Computed values

r2SCAN molecular dynamics run on clean Pt(111), one impact of a neutral 6.8 eV Xe atom, incident axis tilted 45° from the surface normal, two top-layer Pt atoms 1.59 and 1.69 Å off axis, slab T = 0 K (remark: one trajectory, not a mean) finished: greatest depth of the Xe (below the host's highest atom, negative above it) = -1.82 Å, closest approach of the projectile to any Pt atom = 2.24 Å, greatest recoil energy of any of the slab's Pt atoms = 1.06 eV